Calculated properties

rutile SnO2 in P42/mnm, Cu on Sn's site, charge -1, 2 unpaired electrons by DFT (r2SCAN) => Cu off-site displacement Δr 0.00 Å